DFT results

When dichlorobis(cyclopentadienyl)hafnium adsorbed on a full inhibitor layer of aniline (bound by aniline → C6H6N* + ½ H2; 2.7 per nm²), less one molecule per cell, on pristine W(110) (1.48 nm² surface unit cell) is calculated with r²SCAN+rVV10, the shortest distance from the molecule's C to the surface's W is 2.18 angstrom, the precursor Hf height above the top non-hydrogen atom of the undisturbed layer is 1.9 angstrom and the net charge of the adsorbed molecule by Bader charge analysis is -1.29 e.